Simulation summary

crystal & space group & system & method & result \\
\hline
B-Ta$_{2}$O$_{5}$ & - & C substituting for Ta & HSE06 & transition level above valence band (+3/+2) 1.16 eV; transition level below conduction band (+3/+2) 3.55 eV \\
Pb$_{2}$NbO$_{2}$(SeO$_{3}$)$_{2}$Cl & P2$_{1}$ & Tl substituting for Pb, site 2a at 0.18 0 0.2 & HSE06 & transition level above valence band (+1/-1) 1.02 eV; transition level below conduction band (+1/-1) 2.57 eV \\